DFT results

formula & symmetry & functional & result \\
\hline
AuZnAl & F-43m & DFT (r2SCAN) & bare Drude plasma energy 8.78 eV; lowest plasmon energy ħω_pl 3.03 eV; spectral width of the transmission window above the plasmon 0.00 eV; localized surface plasmon resonance quality factor −ε_1/ε_2 at 633 nm 4.1; percentage of solar radiation absorbed by an opaque slab 16 %; light transmittance τ_v of a 10 nm layer 47 % \\
Sr-Ca-Ag compound SrCa12Ag6 & Im-3 & DFT (r2SCAN) & bare Drude plasma energy 2.84 eV; lowest plasmon energy ħω_pl 4.10 eV; spectral width of the transmission window above the plasmon 0.00 eV; localized surface plasmon resonance quality factor −ε_1/ε_2 at 633 nm 1.7; percentage of solar radiation absorbed by an opaque slab 26 %; light transmittance τ_v of a 10 nm layer 56 % \\
tantalum telluride (Ta2Te3) & C2/m & r2SCAN+rVV10 & bare Drude plasma energy 1.69 eV; minimum unscreened ħω_p over polarizations 1.24 eV; lowest plasmon energy ħω_pl 19.10 eV; percentage of solar radiation absorbed by an opaque slab 60 %; light transmittance τ_v of a 10 nm layer 36 %; hyperbolic window width 0.00 eV \\
Ca-Pt-Zn compound Ca2PtZn2 & C2/m & DFT (r2SCAN) & bare Drude plasma energy 3.61 eV; minimum unscreened ħω_p over polarizations 3.06 eV; lowest plasmon energy ħω_pl 11.30 eV; localized surface plasmon resonance quality factor −ε_1/ε_2 at 633 nm 0.38; percentage of solar radiation absorbed by an opaque slab 37 %; light transmittance τ_v of a 10 nm layer 34 % \\